Computed values

free-standing HfO2 slab (parent phase: polar orthorhombic Pca21, orientation: (101), cation layers: 8), polar c axis, +1.5% in-plane biaxial strain, unpassivated
functional: r²SCAN+rVV10
remark: not checked against measurements; it may have no barrier to the lower form; only metastable
average Bader charge on the cations of cation plane 7, counting from the surface with positive polarization charge: 2.65 e
average Bader charge on the cations of cation plane 8, counting from the surface with positive polarization charge: 2.58 e

free-standing Hf0.5Zr0.5O2 slab (parent phase: polar orthorhombic Pca21, orientation: (011), cation layers: 8), polar axis c, Hf and Zr in alternate planes, with 1 × (O²⁻ added on the positive face and O²⁻ taken off on the negative face) per 37 Å² cell
functional: r²SCAN+rVV10
remark: not checked against measurements; it may have no barrier to the lower form; only metastable
average Bader charge on the cations of cation plane 7, counting from the surface with positive polarization charge: 2.65 e
average Bader charge on the cations of cation plane 8, counting from the surface with positive polarization charge: 2.59 e

free-standing ZrO2 slab (parent phase: polar orthorhombic Pca21, orientation: (011), cation layers: 8), polar axis along c, 1 × (O → 2 Cl) per face per 38 Å² cell, face polarity as cut
functional: r²SCAN+rVV10
remark: not checked against measurements; the film left that phase as it relaxed, and what it became depends on the search
average Bader charge on the cations of cation plane 7, counting from the surface with positive polarization charge: 2.67 e
average Bader charge on the cations of cation plane 8, counting from the surface with positive polarization charge: 2.60 e